Calculated properties

Q: What does SevenNet-0+D3(BJ) (machine-learned potential) give for As2OSe2 [C2/m]?
A: The formation energy is -0.40 eV per atom.

Q: What does HSE12s give for the CaZnAs (0 1 0) surface [C2/m, #12] (4.2 Å slab) (remark: doubtful: it includes the strain energy of another functional's geometry)?
A: The surface energy is 0.66 J/m².

Q: What does MACE-MPA-0 (machine-learned potential) give for In₃Sn [I4/mmm, #139] (remark: doubtful: it relaxed to a cell whose proportions differ from the given one's by over 8%; without LO-TO splitting)?
A: The highest zone-center phonon is 105 cm⁻¹.

Task: estimate the PET-OMat-S (machine-learned potential) result for LiZn3Sc8Ni4 [I4/mmm].
Answer: shear modulus (Hill average) 36.25 GPa, Young's modulus (Hill average) 93.81 GPa, highest zone-centre vibration of the computed cell 368.1 cm⁻¹, energy of mixing from LiSc2Ni and ZnSc2Ni in the P4/mmm structure -4.124 meV/atom, Poisson's ratio (Hill average) 0.294 and longitudinal speed of sound in a polycrystal 5.116 km/s

Task: estimate the DFT (LDA) result for Ag₂HgSiS₄ [I-42m, #121].
Answer: volume 21.0 Å³ per atom

Q: What does DFT (PBEsol) give for a Sn_Al center (site 3 of 5) in InAl₅Sb₆ [Pm, #6] (on 1 of 10 sublattice sites)?
A: The lattice constant a is 7.702 Å, the lattice constant b is 4.440 Å, the lattice constant c is 10.83 Å, the mean distance from the doped site to its 4 nearest neighbours is 2.867 Å and the change in volume per atom is 2.373 %.

Q: What does DFT (PBEsol) give for Al₃GaP₄S₁₂Se₄ [P1, #1]?
A: The formation energy is -0.49 eV per atom.

Q: What does HSE12s give for the ScAlO₃ (0 1 0) surface [P2₁/m, #11] (11.3 Å slab)?
A: The electron affinity is 1.43 eV.

Task: estimate the r2SCAN+SOC result for a neutral Zr vacancy in ZrV3Mo2N6 [P3m1] (48-atom cell).
Answer: density of states within about 0.4 eV of the Fermi level 0.542 states/eV per atom

Task: estimate the DFT (r2SCAN) result for the La₂Pt₂In (1 0 0) surface [P4/mbm, #127] (11.8 Å slab) (remark: doubtful).
Answer: density of states within about 0.2 eV of the Fermi level 0.600 states/eV per atom

Task: estimate the DFT (PBEsol) result for Fe₂Co [P-6m2, #187].
Answer: density of states within about 0.4 eV of the Fermi level 1.608 states/eV per atom

Q: What does r2SCAN+SOC give for a P_B center in LaIr₄B₄ [P4₂/n, #86] (on 1 of 16 sublattice sites)?
A: The density of states within about 0.4 eV of the Fermi level is 0.311 states/eV per atom.

Q: What does DFT (r2SCAN) give for Cu substituting for Zn (next to 4 Se) in Zn4SSe3 [P-4m2] (1 in 16) (remark: doubtful)?
A: The net spin moment of the cell is 0.333 μB and the largest spin moment on one atom is 0.124 μB.

Task: estimate the DFT (r2SCAN) result for a neutral V_Ta center (site 2 of 2) in HfTa₂NbN₄ [P3m1, #156] (32-atom simulation cell).
Answer: mean outward shift of the defect site's first shell of neighbours 0.058 Å and largest shift of a host atom 0.087 Å

Task: estimate the DFT (r2SCAN) result for Zn substituting for Ga (site 2 of 4) in Ga4Al4As5Sb3 [P3m1] (1 in 12).
Answer: computed widest gap near the Fermi level 0.264 eV and computed gap between filled and empty levels 0.000 eV

Q: What does DFT (r2SCAN) give for a (110) film of RuCo2Al (about 8 Å thick)?
A: The density of states within about 0.2 eV of the Fermi level is 0.584 states/eV per atom, the spin polarisation near the Fermi level is -25.23 % and the largest spin moment on one atom is 1.630 μB.

Task: estimate the PBEsol+SOC result for hexagonal Ho₂O₃ (remark: not the ground state).
Answer: magnetic moment 1.55 μB per atom

Q: What does PET-MAD-S 1.6 (machine-learned potential) give for TiV₂Mo [Fm-3m, #225]?
A: The longitudinal speed of sound in a polycrystal is 5.147 km/s, the transverse speed of sound in a polycrystal is 1.791 km/s and the elastic Debye temperature is 247.3 K.

Q: What does DFT (r2SCAN) give for Ga₂SiSe [I-42d, #122]?
A: The bulk modulus is 64 GPa.

Task: estimate the DFT (PBEsol) result for Co4Cu3Ag3Al4 [P-1].
Answer: volume 12.8 Å³ per atom

Q: What does hybrid DFT (HSE06) give for SrNiAs₂ [Cmcm, #63] (remark: doubtful)?
A: The density of states within about 0.2 eV of the Fermi level is 0.253 states/eV per atom.

Q: What does hybrid DFT (HSE06) give for the Ba₂AuP (11-20) surface [R-3m, #166] (13.9 Å slab)?
A: The ionization energy is 3.46 eV.

Q: What does HISS give for a two-dimensional structure of Ti₂PSe₂ [R-3m, #166] (1-layer-thick film)?
A: The density of states within about 0.2 eV of the Fermi level is 0.319 states/eV per atom.

Task: estimate the DFT (PBEsol) result for MnCr₂GeS₆ [R3, #146].
Answer: lattice constant a 5.943 Å and lattice constant c 15.88 Å

Q: What does hybrid DFT (HSE06) give for MnFe₅Pt₂Ni₈ [P1, #1]?
A: The computed band gap is 0.00 eV.

Task: estimate the hybrid DFT (HSE06) result for a Cd_Ga center (site 1 of 4) in Ga₄Al₄NP₇ [P1, #1] (on 1 of 8 sublattice sites) (remark: doubtful: it includes the strain energy of another functional's geometry).
Answer: substitution energy 2.06 eV

Q: What does hybrid DFT (HSE06) give for BaMg₃ [P6₃/mmc, #194]?
A: The computed band gap is 0.00 eV.

Q: What does DFT (r2SCAN) give for a neutral N vacancy (site 4 of 5) in Hf3Zr3CN5 [Pmm2] (24-atom cell)?
A: The density of states within about 0.4 eV of the Fermi level is 0.304 states/eV per atom.

Q: What does PET-OMat-S (machine-learned potential) give for CuPSe [Pnma, #62]?
A: The bulk modulus is 70 GPa.

Task: estimate the BEEF-vdW result for Pt substituting for V in C15 TaV2 [Fd-3m] (1 in 16).
Answer: density of states within about 0.4 eV of the Fermi level 0.812 states/eV per atom

Q: What does DFT (PBEsol) give for a neutral Ag_Rh center in Ca₂RhAgN [P4/mmm, #123] (30-atom cell, μi = μi(pure element))?
A: The formation energy is 1.73 eV.

Task: estimate the DFT (r2SCAN) result for PrCu2Si2 [I4/mmm].
Answer: magnetic moment 0.42 μB per atom